crystal; system; method; remark; polarization switching barrier [meV per 10-atom cell]
CuInP2S6-type CuSbP2Se6 monolayer; uniform polarization reversal at fixed lattice; r²SCAN+rVV10; not checked against measurements; 65.47